{"formula": "rhombohedral LAO", "sg": "No. 167", "case": "temperature: 600", "xc": "Boltzmann equation in PET-MAD (on a structure that the potential relaxed and DFT didn't)", "Λ at κ_cum/κ_L = 0.5 (MLP-based phonon BTE, 600 K) [nm]": 2.2}